Computed values

scalar-relativistic r2SCAN gives a pair of neutral Xe and Cs atoms in vacuum (best candidate found for the electronic ground state) a HOMO energy at 1.4 Å of -2.72 eV, a HOMO energy at 1.5 Å of -2.73 eV, a HOMO energy at 1.6 Å of -2.77 eV, a HOMO energy at 1.8 Å of -2.91 eV, a HOMO energy at 2 Å of -2.51 eV and a HOMO energy at 2.2 Å of -2.31 eV. DFT-r2SCAN gives one impact of a neutral 5 eV Cl atom on Si(100)-(2×1), with one F on each dimer atom (incident along the normal, on a line that passes 1.31 Å from Si 2.5 Å below the top and 0.63 Å from Si 3.9 Å below the top, slab at 0 K) (remark: not checked against measurements; one trajectory, not a mean) a lasting energy change (of the relaxed slab holding the Cl and whatever left it, at rest, over the untouched slab and the free projectile) of -2.08 eV. DFT-r2SCAN predicts that interstitial N in HfZrO4 (Pc) (an ordered alloy, in its lowest form at each charge) (remark: the same atoms are lower as another defect; not checked against measurements) has a (3-/-) CTL above the VBM of 2.66 eV, a ∂(ε(-1/-3) − E$_{VBM}$)/∂P of 21 meV/GPa and a shift per unit pressure of the (-1/-3) trap depth measured from the conduction band edge, E$_{C}$ − E$_{T}$ of -8 meV/GPa. r2SCAN+rVV10 predicts that the W(110)/w-AlN(0001)/W(110) capacitor in short circuit (12 cation planes thick, bcc W strained to fit the film, abrupt single-domain model, at the interface that the polarization points away from) (remark: not checked against measurements) has a number of contacts per unit area between film N and electrode W atoms of 21.6 per nm², a minimum distance between N in the film and W in the electrode of 2.15 Å, an interatomic distance averaged over N(film)···W(electrode) contacts of 2.39 Å, a number of contacts per unit area between film Al and electrode W atoms of 24.0 per nm², a minimum distance between Al in the film and W in the electrode of 2.73 Å and an interatomic distance averaged over Al(film)···W(electrode) contacts of 3.00 Å. DFT-HSE06 gives an N vacancy in an a-HfO$_{2}$ stack contacted on both sides by TaN(001) electrodes (4.5 Å deep in the electrode from interface 1, site with 6 Ta nearest neighbours, areal density 8.0×10¹³ cm⁻²) (remark: one site in one model; not checked against measurements) a formation energy at the metal gate Fermi level, chemical potential from N$_{2}$ molecules of 0.81 eV. ωB97M-V//ωB97X-D3(BJ) predicts that the electron-attachment-induced cleavage of vapor-phase GeHFCl into neutral GeFCl and the atomic hydrogen anion (remark: not checked against measurements) has a 0 K thermochemical threshold energy of 0.33 eV. r2SCAN ΔSCF predicts that an O atom (neighbours Zn at 1.89 Å (which has 4 O), Zn at 1.98 Å (4 O), In at 2.04 Å (6 O), In at 2.15 Å (6 O)) in In-Zn-O in the amorphous phase (In:Zn at. ratio 1:1) (melt-quench model no. 4, without defects) (remark: not checked against measurements; a learned potential made the glass) has a ΔE$_{B}$(O 1s) with respect to the pristine-film O average of 0.46 eV. r2SCAN+rVV10 predicts that RuO4 adsorbed on a full inhibitor layer of pivalic acid (bound by tBuCOOH → C5H9O2* + ½ H2; 3.9 per nm²), less one molecule per cell, on bare TiN(100) (1.78 nm² cell) (remark: not checked against measurements; its electronic state is in doubt) has a molecular adsorption energy (negative if bound) of -4.73 eV. RPBE predicts that high-Σ asymmetric grain boundary in fcc Cu (Σ75, 52.2°, planes (3 $\bar{4}$ 0)/(2 $\bar{1}$1 10)) with interstitial C (site at rank 50 of 70 in descending stability according to a machine-learned interatomic potential, solute atoms per area 1.04 nm⁻²) (remark: not checked against measurements) has an energy change on moving the solute from its most stable site in bulk Cu to this site (negative if bound) of -0.19 eV. transition-state theory on r2SCAN+rVV10 gives the reaction GeH4(g) → GeH3* + H* (dissociative adsorption) at the two atoms of one dimer (bare Ge and bare Ge) on otherwise Cl-passivated Ge(001)-2×1 surface (lateral cell area of 2.56 nm²) (remark: this method missed its lab check on barriers) a log10 of the reaction rate per free site in s⁻¹ from the gas at 1 Torr and 300 °C of 0.5, a log10 of the reaction rate per free site in s⁻¹ from the gas at 1 Torr and 400 °C of 1.0, a log10 of the reaction rate per free site in s⁻¹ from the gas at 1 Torr and 500 °C of 1.3, a log10 k$_{ads}$→TS (k in s⁻¹) at 300 °C of 4.8, a log10 k$_{ads}$→TS (k in s⁻¹) at 400 °C of 5.9 and a log10 k$_{ads}$→TS (k in s⁻¹) at 500 °C of 6.8. RPBE gives Mn migration by the vacancy mechanism in theta-TaN (P-6m2) (path: the lowest for long-range travel within one plane, on Ta's site, paired with a vacancy of Ta) (remark: not checked against measurements) an E$_{mig}$ of 2.99 eV, an activation volume for migration (positive when the barrier increases with pressure) of 3.2 Å^3, a rate of change of the diffusion barrier with equibiaxial tensile strain in the (001) plane of -157 meV/%, a lower limit over orientations of the slope of hopping barrier versus tensile strain, uniaxial loading along [100] of -101 meV/% and a (∂E$_{m}$/∂ε)_max over orientations, uniaxial stress along [100], tension positive of 35 meV/%. RPBE//rev-vdW-DF2 gives cyclo[CH(SiI$_{2}$)CHCHCHCH]* on Si-terminated NbSi$_{2}$(10$\bar{1}$2) (remark: the same calculation in rev-vdW-DF2 missed its lab check; a bond is so stretched that an adsorbate may be little more than its pieces; some starts fell apart, so it may be short-lived) a formation energy w.r.t. HI(g) + SiH$_{4}$(g) + CH$_{4}$(g) + H$_{2}$(g) of 5.15 eV. DFT-r2SCAN predicts that Br$_{i}$ in Rh (Fm$\bar{3}$m, cubic) (most stable position, Br coordination: 6 Rh) has a Br LVM energy (lowest of 3 modes, fixed host) of 36 meV, a second-lowest of the three local vibrational mode energies of Br (host atoms fixed) of 36 meV and an energy of the highest of the three local vibrational modes of Br in a frozen host lattice of 36 meV. optB88-vdW//rev-vdW-DF2 predicts that the reaction Ir(CH2CHCHCH2)* + O* → Ir(CH2CHCCH2)* + OH* on Ir(111) (remark: this method puts whole depositions too far uphill) has a ΔE$_{r}$ (each adsorbed species calculated separately) of 0.49 eV. DFT-HSE06 gives Re on Hf's site beside a vacancy of S in free-standing monolayer 1T-HfS2 (remark: such values missed their lab check) a (+/2+) CTL above the VBM of 0.96 eV, a (+/2+) CTL below the CBM of 1.22 eV, a position of the +2/+1 defect transition level relative to E$_{vac}$ of -6.10 eV, a (0/+) CTL above the VBM of 1.32 eV, a donor ionization energy (0/+) of 0.86 eV and a position of the +1/0 defect transition level relative to E$_{vac}$ of -5.74 eV. HSE06-D3(BJ)//r2SCAN+rVV10 predicts that the reaction O-H* + Ru(EtCp)2 → O-Ru(EtCp)* + EtCpH (Ru(EtCp)2 = bis(ethylcyclopentadienyl)ruthenium) at a full inhibitor layer of (3-aminopropyl)triethoxysilane (bound by APTES + H* → SiC7H18NO2* + C2H6O; 1.4 per nm²) on amorphous SiO$_{2}$ with 4.1×10¹⁴ OH/cm² (slab cell with a surface area of 1.45 nm²) (remark: not checked against measurements; an unconfirmed saddle; one patch of a glass that a learned potential made; the slab has a lower form) has a transition-state energy referenced to the reactants at infinite separation of 1.96 eV and an activation barrier from the adsorbed state of 2.85 eV. PBEsol ΔSCF on r2SCAN+rVV10 geometries gives a Si atom (bonded to 3 H and N) of intact adsorbed SiH3(NiPr2) on p(2×1)-O/Mo(110) (0.5 ML, threefold hollow) (coverage = 0.89/nm2) (remark: not checked against measurements; at best metastable, as a reacted form is lower) a Si 2p3/2 binding energy shift relative to Si bonded to 3 H and N in gas-phase SiH$_{3}$(NiPr$_{2}$), with the work function of the adsorbate-free surface added of -0.62 eV. DD-PBE0 on HSE06 geometries predicts that the v$_{N}$–As$_{N}$ pair in wurtzite GaN (P6$_{3}$mc, hexagonal) (charge 0, spin 1/2, about Cs symmetry, nucleus: Ga with 4 N at 1.94 to 1.95 Å, 3.2 Å from the atom with the most spin, mean of 2 alike) has a ⁶⁹Ga nuclear quadrupole coupling eQV_zz/h of -2.69 MHz and a Voronoi atomic spin population ρ of 0.006 electrons. LAK on r2SCAN geometries predicts that an In atom (bonded to 5 O; 3.89 Å from the defect) at an O vacancy (charge 0; the missing O was bonded to 1 Ga and 2 Zn; nearest metals Zn at 1.7 Å, Ga at 1.9 Å, Zn at 2.5 Å, Zn at 3.3 Å and Ga at 3.8 Å) in reduced-density amorphous InGaZnO$_{4}$ (ρ = 5.53 g cm⁻³) (remark: such values missed their lab check, which had only other elements; a learned potential made the glass; it may ionize in a larger cell) has a ¹¹⁵In NMR quadrupolar coupling parameter C_Q of -219 MHz. r2SCAN-D4//PBE0-D3(BJ) gives the gas-phase reaction GaMe2(OMe) → GaHMe2 + HCHO (remark: not checked against measurements) a ΔH$_{rxn}$ at 298 K of 163.7 kJ/mol. transition-state theory on optB88-vdW//r2SCAN+rVV10 predicts that the reaction O-H* + Ru(EtCp)(NC4H4) → O-Ru(NC4H4)* + EtCpH (Ru(EtCp)(NC4H4) = (ethylcyclopentadienyl)(pyrrolyl)ruthenium) on amorphous HfO2 with 6.7 OH per nm² (1.19 nm² cell, gas at 10 Pa) (remark: r2SCAN+rVV10 missed its lab check on sticking probabilities; one patch of a glass that a learned potential made; with estimated vibrations) has a log k (base 10, k in s⁻¹) for the surface reaction from the adsorbed state at 250 °C of -8.7. r2SCAN on HSE06 geometries gives the H$_{i}$–H$_{i}$ pair in rutile TiO$_{2}$ (P4$_{2}$/mnm, tetragonal) (charge +1, spin 1/2, about C1 symmetry, nucleus: O with 3 Ti at 1.87 to 2.03 Å, 2.03 Å from the atom with the most spin) (remark: this charge is never the stable one) a Voronoi atomic spin population ρ of 0.010 electrons. ωB97X-D3(BJ) gives the product complex (PC) for the abstraction WOCl$_{4}$(g) + CH$_{3}$(g) → WOCl$_{3}$(g) + CH$_{3}$Cl(g) (doublet state) a W–Cl distance (bond broken in the reaction) of 2.59 Å, a MBO of the W–Cl bond that breaks in the reaction of 0.39, a C–Cl distance (bond formed in the reaction) of 1.79 Å and a C-Cl MBO (bond formed on reaction) of 0.91. r2SCAN-D4//ωB97X-D3(BJ) predicts that gaseous TaF4(OH) (name: tetrafluoro(hydroxo)tantalum) (remark: not checked against measurements; an electronic state is unsure) has a first vertical ionization energy of 13.05 eV.